Calculated properties

| crystal | symmetry | system | functional | result |
|---|---|---|---|---|
| W3TaS2Se4Te2 | P3m1 | - | r2SCAN+D3(BJ) | density 8.873 g/cm³; mean distance to the nearest neighbour 2.565 Å; lattice constant a 3.353 Å; lattice constant c 26.29 Å; mean distance from the Ta site to its 6 nearest neighbours 2.571 Å |
| Cs2CeBr6 | P-3m1 | on the lattice of Cs2CeCl6 | SG4 | bulk modulus 21 GPa |